Calculated properties

Formula	Space group	Case	Theory	Result
RhSi2	Cmce	neutral Rh vacancy, 48-atom cell	PBEsol	N(E) within ~0.4 eV of EF 0.323 states/eV per atom
Ca6O8Ta	I4/mmm	-	HSE06	N(E) within ~0.4 eV of EF 0.281 states/eV per atom
Hf2Zr3Sb3	P63/mcm	neutral Sb-on-Zr antisite, 32-atom cell	HSE06	N(E) within ~0.4 eV of EF 0.483 states/eV per atom
F5PdPt	C2/c	neutral Cu interstitial defect (Cu_{i}), 28-atom cell	AM05	N(E) within ~0.4 eV of EF 0.602 states/eV per atom; net spin magnetisation per cell 0.001 μB; maximum atom-resolved spin moment 0.000 μB
Ta2MoCN2	Pm	-	HSE06	N(E) within ~0.4 eV of EF 0.141 states/eV per atom
BMn2Rh6	Fm-3m	neutral native B interstitial (B_{i}), 36-atom cell	HISS	N(E) within ~0.4 eV of EF 0.427 states/eV per atom; spin polarization near the Fermi level 5.10 %
CoMg	Fd-3m	-	HSE06	N(E) within ~0.4 eV of EF 0.434 states/eV per atom; spin polarization near the Fermi level -38.47 %; maximum atom-resolved spin moment 2.289 μB
Ga9SrZn3	C2/m	-	optPBE-vdW	N(E) within ~0.4 eV of EF 0.348 states/eV per atom
Cr3Te8Ti	R-3m	-	TM	N(E) within ~0.4 eV of EF 0.458 states/eV per atom; maximum atom-resolved spin moment 2.803 μB
AgCuScY	P4mm	neutral Sc vacancy (VSc), 32-atom cell	r2SCAN	N(E) within ~0.4 eV of EF 0.728 states/eV per atom
Zr4CuAs	P4/mcc	Pd substituting for Cu, 1 in 4	HSE06	N(E) within ~0.4 eV of EF 0.655 states/eV per atom
α-Sn	Fd-3m	substitutional Lu (LuSn), 12.5% Lu	HISS	N(E) within ~0.4 eV of EF 0.637 states/eV per atom